DFT results

Boltzmann equation in r2SCAN+rVV10, with N's mass set to 86.6 run on wurtzite AlN (space group P63mc), temperature: 300, grain: 20, mass of: N, mass: 86.6 finished: share of the lattice thermal conductivity that is tunnelling between modes at 300 K by the Boltzmann equation in r2SCAN, with one element's mass changed = 0.03 %, share of the heat-carrying phonons' scattering that is by four-phonon collisions at 300 K by the Boltzmann equation in r2SCAN, with one element's mass changed = 2.5 %, free path beyond which half of the heat is carried at 300 K by the Boltzmann equation in r2SCAN, with one element's mass changed = 384.1 nm, lattice thermal conductivity along a at 300 K by the Boltzmann equation in r2SCAN, with one element's mass changed = 183.88 W/(m K), lattice thermal conductivity along b at 300 K by the Boltzmann equation in r2SCAN, with one element's mass changed = 183.88 W/(m K), lattice thermal conductivity along c at 300 K by the Boltzmann equation in r2SCAN, with one element's mass changed = 177.54 W/(m K)
Boltzmann equation in r2SCAN, with N's mass set to 3.5 run on chalcopyrite ZnGeN2, temperature: 300, mass of: N, mass: 3.5 finished: share of the lattice thermal conductivity that is tunnelling between modes at 300 K by the Boltzmann equation in r2SCAN, with one element's mass changed = 0.36 %, share of the heat-carrying phonons' scattering that is by four-phonon collisions at 300 K by the Boltzmann equation in r2SCAN, with one element's mass changed = 2.4 %, free path beyond which half of the heat is carried at 300 K by the Boltzmann equation in r2SCAN, with one element's mass changed = 434.0 nm, lattice thermal conductivity along a at 300 K by the Boltzmann equation in r2SCAN, with one element's mass changed = 75.42 W/(m K), lattice thermal conductivity along b at 300 K by the Boltzmann equation in r2SCAN, with one element's mass changed = 75.42 W/(m K), lattice thermal conductivity along c at 300 K by the Boltzmann equation in r2SCAN, with one element's mass changed = 88.09 W/(m K)
Boltzmann equation in r2SCAN+rVV10, with Rb's mass set to 204.4 run on RbCuSe4 (space group P212121), temperature: 300, mass of: Rb, mass: 204.4 finished: share of the lattice thermal conductivity that is tunnelling between modes at 300 K by the Boltzmann equation in r2SCAN, with one element's mass changed = 15.07 %, share of the heat-carrying phonons' scattering that is by four-phonon collisions at 300 K by the Boltzmann equation in r2SCAN, with one element's mass changed = 9.2 %, free path beyond which half of the heat is carried at 300 K by the Boltzmann equation in r2SCAN, with one element's mass changed = 12.0 nm, lattice thermal conductivity along a at 300 K by the Boltzmann equation in r2SCAN, with one element's mass changed = 0.89 W/(m K), lattice thermal conductivity along b at 300 K by the Boltzmann equation in r2SCAN, with one element's mass changed = 0.41 W/(m K), lattice thermal conductivity along c at 300 K by the Boltzmann equation in r2SCAN, with one element's mass changed = 0.36 W/(m K)
Boltzmann equation in r2SCAN+rVV10, with Ba's mass set to 300 run on Ba4GeSb4 (space group P-43n), temperature: 300, mass of: Ba, mass: 300.0 finished: share of the lattice thermal conductivity that is tunnelling between modes at 300 K by the Boltzmann equation in r2SCAN, with one element's mass changed = 17.71 %, share of the heat-carrying phonons' scattering that is by four-phonon collisions at 300 K by the Boltzmann equation in r2SCAN, with one element's mass changed = 3.9 %, free path beyond which half of the heat is carried at 300 K by the Boltzmann equation in r2SCAN, with one element's mass changed = 84.4 nm, lattice thermal conductivity along a at 300 K by the Boltzmann equation in r2SCAN, with one element's mass changed = 1.22 W/(m K), lattice thermal conductivity along b at 300 K by the Boltzmann equation in r2SCAN, with one element's mass changed = 1.22 W/(m K), lattice thermal conductivity along c at 300 K by the Boltzmann equation in r2SCAN, with one element's mass changed = 1.22 W/(m K)